DFT results

Q: What does r²SCAN+D3(BJ) give for Pt5SSe8Te (P3m1, no. 156)?
A: The average DOS within approximately ±0.4 eV of the Fermi level is 0.243 states/eV per atom.

Task: estimate the GGA-PBEsol result for Mg2ZnHg4Te7 (R3m).
Answer: V/N 33.3 Å³/atom

Task: estimate the HLE16 result for Mg3Al2SiO8 (Cm, no. 8) ((010) in-plane biaxial strain of +1%, no out-of-plane cell relaxation).
Answer: calculated VBM–CBM gap 4.77 eV

Q: What does LDA give for chalcopyrite CuAlSe2 (I-42d, no. 122) (+1.5% isotropic strain within the (100) plane)?
A: The calculated VBM–CBM gap is 1.13 eV.
Measurements on unstrained CuAlSe2 (I-42d) find a band gap of 2.67 eV (direct).